Computed values

When interstitial Ni in amorphous CaMgSi2O6 (q = -1, E_F = E_g/2 above the VBM, average of the lowest-energy sites of all cells) is calculated with PBEsol on r²SCAN geometries (remark: not checked against measurements; a learned potential made the glass), the formation energy in the Ni-rich limit (bulk Ni reference) is 3.76 eV and the insertion energy relative to an isolated Ni atom is -1.69 eV.

When an O atom (bonded to 4 In; 3.72 Å from the defect) (the lower in shift of 2 such) at interstitial H (charge -1; as a hydroxyl; nearest metals In at 2.7 Å, In at 2.7 Å, Ga at 2.9 Å, In at 3.0 Å and In at 3.0 Å) in amorphous indium gallium oxide with an atomic In:Ga ratio of 1:1 is calculated with r²SCAN (remark: not checked against measurements; a learned potential made the glass; metals trap two of the electrons, and in HSE06 such forms are almost never as stable as charge +1; without the cell's charged background, about 0.2 eV higher per unit of positive charge; with the core hole its sign may differ), the O 1s XPS binding energy shift (initial-state approximation) referenced to the mean of all O sites in the defect-free film is 0.13 eV and the initial-state chemical shift of the O 1s XPS binding energy from the same atom's defect-free value is 0.03 eV.

We ran r²SCAN+rVV10 on the reaction Ru(dmbd)(CO)3 → RuC9H10O3* (in which its C bonds to the surface's N; Ru(dmbd)(CO)3 = tricarbonyl(2,3-dimethylbutadiene)ruthenium) on bare TiN(100) (1.16 nm² cell) and found that its Bader atomic charge of the N atom taking part in the reaction, at the transition state is -1.56 e and its Bader atomic charge of the C atom taking part in the reaction, at the transition state is 0.49 e.

We ran HSE06 on r²SCAN geometries on an In atom (neighbours O at 2.05, 2.09, 2.19 and 2.20 Å; nearest metal Zn at 3.05 Å; 4.39 Å from the defect) at an O vacancy (charge +1; the missing O was bonded to 2 In, 1 Ga and 1 Zn; nearest metals Zn at 2.2 Å, In at 2.2 Å, In at 2.4 Å, Ga at 2.8 Å and Zn at 3.2 Å) in InGaZnO4 in the amorphous phase (remark: not checked against measurements; a learned potential made the glass; it may ionize in a larger cell; this method's Ga and In couplings were 30 to 70% too small in two measured radicals; the isotropic part lacks core polarization; this form is never the stable one in HSE06) and found that its isotropic hyperfine constant A_iso of ¹¹⁵In is 142 MHz, its principal value of A(¹¹⁵In) with the smallest magnitude is 138 MHz, its intermediate-magnitude principal value of the ¹¹⁵In hyperfine tensor is 139 MHz and its largest-magnitude principal value of the ¹¹⁵In hyperfine tensor is 149 MHz.

We ran PBEsol + Boltzmann transport with a constant mean free path on Ga5NiLu3 in P-62m (geometry optimized at the r²SCAN level) (remark: not checked against measurements) and found that its orbital contribution to the transverse MR ratio (3-axis avg., B·λ = 100 T·nm) is 2.3 %, its orbital contribution to the transverse MR ratio (3-axis avg., B·λ = 1000 T·nm) is 68 %, its ordinary (orbital) longitudinal magnetoresistance averaged over three axes at a field–mean-free-path product of 100 T nm is 0.89 % and its ordinary (orbital) longitudinal magnetoresistance averaged over three axes at a field–mean-free-path product of 1000 T nm is 18 %.

We ran r²SCAN on an In atom (bonded to 5 O; to 6 O without the defect; 3.42 Å from the defect) at an O vacancy (charge +2; the missing O was bonded to 4 In; nearest metals In at 2.0 Å, In at 2.2 Å, In at 2.3 Å, In at 3.0 Å and Ga at 3.2 Å) in amorphous In-Ga oxide (In:Ga = 3:1) (remark: such values missed their lab check, which had only other elements; a learned potential made the glass) and found that its ¹¹⁵In quadrupolar coupling constant C_Q is 162 MHz and its asymmetry parameter of the nuclear quadrupole interaction is 0.42.

We ran ωB97X-D3(BJ) on gaseous PtH(CH3)2(cod)Cl (cod: 1,5-cyclooctadiene) (remark: a species has a lower, rearranged form) and found that its total dipole moment is 6.33 D.

We ran r²SCAN-D4//ωB97X-D3(BJ) on dissociative electron ionization of gaseous P(CF3)2 to CF3, rearranged P(CF3)⁺ and 2e⁻ (remark: not checked against measurements) and found that its thermodynamic energy threshold E_thr at 0 K is 10.75 eV.

We ran transition-state theory on HSE06-D3(BJ)//r²SCAN+rVV10 on tetrakis(dimethylamido)hafnium adsorbed on a full inhibitor layer of hexamethyldisilazane (bound by SiMe3(NHSiMe3) + H* → SiC3H9* + SiC3H11N; 2.5 per nm²) on amorphous HfO2 film surface with an areal OH density of 6.7/nm² (lateral cell area: 1.19 nm²) (remark: not checked against measurements; one patch of a glass that a learned potential made; with estimated vibrations) and found that its activation energy of non-dissociative desorption at 250 °C (Arrhenius) is 0.81 eV, its log10 of the first-order rate constant for molecular desorption in s⁻¹ at 150 °C is 9.4, its log10 of the first-order rate constant for molecular desorption in s⁻¹ at 250 °C is 11.3 and its log10 of the first-order rate constant for molecular desorption in s⁻¹ at 350 °C is 12.5.

When an S atom (bonded to O of the surface; accepting 2 H bonds from O) of adsorbed atomic S on hydroxylated α-Al2O3(0001), with 15.3 bridging OH per nm² (coverage 0.73 per nm²) is calculated with HSE06 ΔSCF on r²SCAN+rVV10 geometries (remark: not checked against measurements; less sure, as electrons probably drifted into a level that the hole pulls down), the S 2p3/2 BE shift from S with 2 bonded H neighbors in H2S vapor is -3.86 eV.

When the reaction Al-N + HBr → Al-Br + H-N of one molecule with one Al-N bond in AlN glass (at one representative 1.9 Å Al–N bond, attacked Al coordinated by 4 N, leaving N by 4 Al at 112°, 116° and 121° to that bond) is calculated with rev-vdW-DF2 on r²SCAN+rVV10 geometries (remark: the same calculation in r2SCAN+rVV10 missed its lab check on reaction energies; a learned potential made the glass; other bonds change too; the search is unsure in glasses with a metal; the molecule falls apart with no barrier; the attacked bond doesn't fully break), the E(product) − E(empty glass) − E(free molecule) is 3.63 eV.

When the reaction cyclo[C(C(C)(CH3))CCC(C)CHCH]* → CH3C(C)C(CC)CHCHCC* on Ru(0001) is calculated with harmonic transition-state theory on RPBE//rev-vdW-DF2, the decadic logarithm of the forward rate coefficient in s⁻¹ at 200 °C is 3.8, the decadic logarithm of the forward rate coefficient in s⁻¹ at 300 °C is 5.5, the decadic logarithm of the forward rate coefficient in s⁻¹ at 400 °C is 6.7 and the log10 of the reverse rate coefficient in s⁻¹ at 300 °C is 6.9.

We ran LC-ωPBE-D3(BJ)/SMD//B3LYP-D4 on the breaking of the germanium–germanium bond in Ge(GeH3)(OH)2-GeH3 (a molecular model of germanium) by NH3-assisted reaction with liquid water (3 added explicit waters, c(etchant) = 1 mol/L, along the associative path) (remark: this method missed its lab check; the change with temperature is unreliable; ωB97M-V's barriers for Ge and SiGe are far above those from measured etch rates) and found that its log10 of the reaction rate per bond in 1/s from the Eyring equation at 80 °C with 1 M etchant is -5.0.

We ran rev-vdW-DF2 on AlCl3 adsorbed on bare RuAl(110) (coverage 1.00 per nm², intact) (remark: at best metastable, as a reacted form is lower in r2SCAN+rVV10) and found that its shortest adsorbate–surface Al–Ru distance is 2.61 Å.

When a pair of neutral Sc and Xe atoms in vacuum (most stable electronic state found, E = 0 for the dissociated atoms) is calculated with scalar-relativistic r²SCAN (remark: not checked against measurements), the E_int at R = 3.25 Å is 0.141 eV, the E_int at R = 3.5 Å is 0.075 eV and the E_int at R = 3.75 Å is 0.037 eV.

When an isolated pair of neutral Cr and Ni atoms (lowest electronic state found, spin-unrestricted) is calculated with scalar-relativistic r²SCAN, the 2M_S at R = 0.25 Å is 4, the 2M_S at R = 0.3 Å is 2, the 2M_S at R = 0.35 Å is 2, the 2M_S at R = 0.4 Å is 2, the 2M_S at R = 0.45 Å is 0.00 and the 2M_S at R = 0.5 Å is 0.00.

When AuPb2 in I4/mcm (r2SCAN structure) is calculated with r²SCAN, the ρ₀λ product along a (constant mean free path approximation) is 14.2 ×10⁻¹⁶ Ω m², the ρλ along the c axis at constant λ is 17.0 ×10⁻¹⁶ Ω m² and the resistivity-mean free path product ρλ in the constant-λ approximation (from the orientationally averaged conductivity) is 15.0 ×10⁻¹⁶ Ω m².

When the band of the symmetric Si-H stretch of SiH2 bonded to two Si (one mode per cell) at the reacting site before the step SiH2* → Si* + H2(g) (bridging the two atoms of one dimer (Si and Si)) on otherwise uncovered (001) face of silicon in its 2×1 reconstruction (lateral cell size 2.4 nm²) is calculated with rev-vdW-DF2 (remark: not checked against measurements), the integrated IR absorption intensity per cell, polarised along the surface normal is 34 km/mol.

When the gas-phase reaction Si(NMe2)3(NEtMe) → SiH(NMe2)3 + MeN=CHMe is calculated with PBE0-D3(BJ) (remark: not checked against measurements), the enthalpy of activation at 298 K (one step) is 301.7 kJ/mol and the activation entropy ΔS‡ at T = 298 K and p = 1 bar for a single step is -14 J/(mol K).

We ran CCSD(T)//ωB97X-D3(BJ) on dissociative electron ionization of gaseous NSi2H6 to SiH3, rearranged SiH3N⁺ and 2e⁻ (parent molecule: disilylaminyl radical) (remark: not checked against measurements) and found that its thermodynamic energy threshold E_thr at 0 K is 11.06 eV.

When a H–H defect pair (H_i–H_i) in rutile titanium dioxide in P42/mnm (charge 0, spin 1, about C1 symmetry, nucleus: H with 1 O at 0.98 Å and 1 Ti at 2.38 Å, part of the defect, 4.92 Å from the atom with the most spin) is calculated with PBEsol on HSE06 geometries, the isotropic hyperfine constant a of the ¹H nucleus is 0.01 MHz, the ¹H dipolar hyperfine coupling T (A∥ = a_iso + 2T) is 0.74 MHz and the ∫(ρ↑ − ρ↓) dV over the atom's Voronoi cell is 0.000 electrons.

We ran scalar-relativistic r²SCAN on a pair of neutral Rb and Re atoms in vacuum (most stable electronic state found, E = 0 for the dissociated atoms) (remark: not checked against measurements; lacks spin-orbit coupling, which matters here) and found that its E_int at R = 1.1 Å is 145.4 eV, its E_int at R = 1.2 Å is 94.04 eV, its E_int at R = 1.3 Å is 61.72 eV, its E_int at R = 1.4 Å is 40.98 eV, its E_int at R = 1.5 Å is 27.16 eV and its E_int at R = 1.6 Å is 17.99 eV.

When cation–anion codoped Pca2₁ ZrO2 (La on 12.5% of cation sites, F on 6.25% of anion sites) (zero stress, one Zr28La4O60F4 special quasirandom structure (SQS)) is calculated with HSE (remark: not checked against measurements), the calculated electronic band gap (counting any defect levels) is 5.50 eV.

When the gas-phase dissociative electron attachment e⁻ + TMDSO → CH3SiH(O)CH3⁻ + SiHMe2 (parent molecule: 1,1,3,3-tetramethyldisiloxane) is calculated with CCSD(T)//ωB97X-D3(BJ) (remark: not checked against measurements), the thermodynamic energy threshold E_thr at 0 K is 2.73 eV.

We ran r²SCAN on vacancy-compensated Mg-doped Pca2₁ HfO2, Mg on 3.12% of cation sites and vacancies on 1.56% of O sites (at zero stress, single quasirandom Hf31MgO63 supercell without domain walls, tensor axes: 1 long axis, 3 along P (P = 0 in fluorite)) (remark: not checked against measurements) and found that its e33 piezoelectric coefficient is -1.15 C/m2, its e31 piezoelectric coefficient is -1.72 C/m2, its e32 piezoelectric coefficient is -1.42 C/m2, its e15 piezoelectric coefficient is -0.29 C/m2 and its e24 piezoelectric coefficient is 0.59 C/m2.

When a N-for-O substitution in zincite (zinc oxide) (spin magnetic moments of 2 and 1 μB in charge states +1 and 0, respectively) is calculated with HSE (remark: one charge is never the lowest (negative U); such values missed their lab check), the luminescence band width at 0 K for capture of an electron by the defect with charge +1 is 0.40 eV.

We ran ωB97X-D3(BJ) on the product complex of the gas-phase protolysis Pt(MeCp)(CH3)3 + HCl → Pt(CH3)3Cl + MeCpH (singlet; MeCpH: 1-methylcyclopentadiene) and found that its relative entropy at 298 K and 1 bar (vs. separated reactants) is -148.8 J/(mol K) and its Hirshfeld charge of the first reactant fragment is 0.34 e.

When an In atom (with a share of the trapped electrons; neighbours O at 2.10, 2.11, 2.28 and 2.30 Å; nearest metal In at 2.80 Å; 2.7 Å from the defect) at interstitial H (charge -1; as a hydroxyl; nearest metals Ga at 2.4 Å, Ga at 2.6 Å, Zn at 2.6 Å, In at 2.7 Å and In at 2.8 Å) in amorphous In-Ga-Zn oxide (In:Ga:Zn = 5:1:3) is calculated with HSE06 ΔSCF on r²SCAN geometries (remark: not checked against measurements; a learned potential made the glass; it may ionize in a larger cell; metals trap two of the electrons, and in HSE06 such forms are almost never as stable as charge +1; includes a lasting rearrangement of the glass; without the cell's charged background, about 0.2 eV higher per unit of positive charge), the In 3d BE shift vs. mean In BE of the defect-free film is -0.55 eV.

We ran r²SCAN + T-matrix and Boltzmann transport on a Cd-for-In substitution in zinc-blende indium phosphide (-1 charge state, excluding phonon scattering by free carriers) (remark: this method missed its lab check on dopants that give free carriers; the defect's scattering is probably a little low) and found that its defect concentration n_d that lowers κ_L by 10% at room temperature is 1.9e+19 cm⁻³ and its defect concentration n_d that lowers κ_L by 50% at room temperature is 3.4e+20 cm⁻³.

We ran r²SCAN+rVV10 on one W atom on free-standing single-layer h-BN with an SW (55-77) defect (adatom arriving from the upper side, at its relaxed position) (remark: the atom heals the defect) and found that its Bader partial charge of tungsten is 0.85 e, its Hirshfeld spin moment of W is 1.66 Bohr magnetons, its total magnetisation is 2 Bohr magnetons, its nearest-neighbour W–N distance is 2.00 Å and its nearest-neighbour W–B distance is 2.06 Å.

When Ni2LiSi in Fm-3m is calculated with GGA-PBEsol (remark: not checked against measurements), the Drude plasma frequency squared, (ħω_p,D)² is 48.4 eV².

When gaseous ScH⁺ (doublet, cation of: scandium monohydride) is calculated with ωB97X-D3(BJ), the Hirshfeld charge on Sc is 1.17 e, the Hirshfeld charge on H is -0.17 e, the Hirshfeld ρ_s(Sc) is 1.01 and the Hirshfeld ρ_s(H) is -0.01.